Calculated properties

TiSn2O6 in C222 | DFT-PBE (remark: doubtful: the cell and its end members may not have kept one structure) | mixing energy relative to TiO2 and SnO2 in the P6222 structure -15.61 meV atom⁻¹